PBEsol run on Ga4AlP3Sb2 (Cm), V_P[0] (next to 1 Al and 3 Ga), cell size N_atoms = 30 finished: calculated HOMO-LUMO gap = 0.000 eV
r2SCAN run on Ga6Al2P5As3 (Pm), P_i[0], vs. pure elements, 32 atoms/cell finished: formation energy = 3.2 eV